DFT results

Co<sub>3</sub>La (R-3m) | DFT (r2SCAN) | 5d-projected electron count per La site in the occupied bands: 2.3 | La 5d-band center vs. E<sub>F</sub> (occupied states): -2.33 eV | 4f-projected electron count per La site in the occupied bands: 0.2 | La 4f-band center vs. E<sub>F</sub> (occupied states): -1.86 eV | 3d-projected electron count per Co site in the occupied bands: 7.7 | Co 3d-band center vs. E<sub>F</sub> (occupied states): -2.68 eV
Ba3In2Ga2Ge4 (P-3m1) | DFT (r2SCAN) | λ at the reflectance dip: 610 nm | reflectance at the dip minimum: 41 %
RuMnV (I4mm) | DFT (r2SCAN) | zz component of the V electric-field-gradient tensor in its principal axis system: 1.52 ×10²¹ V/m² | EFG asymmetry parameter η at the V site: 0.00 | absolute value of eQV_zz/h at the vanadium nucleus: 1.91 MHz | highest zero-field quadrupole resonance frequency of the V nuclei: 0.408 MHz | zz component of the Mn electric-field-gradient tensor in its principal axis system: -1.44 ×10²¹ V/m² | EFG asymmetry parameter η at the Mn site: 0.00
HgNi2TeO6 (R3) | r2SCAN+U | zz component of the Te electric-field-gradient tensor in its principal axis system: 2.72 ×10²¹ V/m² | EFG asymmetry parameter η at the Te site: 0.00